DFT results

orthorhombic NiSbSr [Pnma] / DFT (r2SCAN) / mean atomic volume: 22.9 Å^3/atom